{"formula": "LaPdGa", "sg": "P-62m", "case": "In substituting for Pd (next to 3 Ga and 6 La), 11.1% In", "xc": "r2SCAN meta-GGA", "a-axis lattice constant [Å]": 7.328, "unit-cell edge length c [Å]": 4.287, "average distance from the dopant site to its 9 nearest neighbors [Å]": 3.117, "per-atom volume change ΔV/V0 [%]": 2.086}
{"formula": "CaRu₂Ga₃", "sg": "Cmcm", "case": "Co-for-Ru substitution, 1 in 8", "xc": "r2SCAN meta-GGA", "a-axis lattice constant [Å]": 9.652, "lattice parameter b [Å]": 7.763, "unit-cell edge length c [Å]": 5.703, "average distance from the dopant site to its 8 nearest neighbors [Å]": 2.528, "per-atom volume change ΔV/V0 [%]": -1.243}